Computed values

With r²SCAN+rVV10, we obtain for TiMoSe₂Te₂ (#156) a lattice parameter a of 3.518 Å, a lattice parameter c of 13.47 Å, a mass density of 6.405 g/cc, an average nearest-neighbour interatomic distance of 2.618 Å, a smallest first-neighbour distance of selenium of 2.532 Å and a d_max from Se to its first coordination shell of 2.567 Å.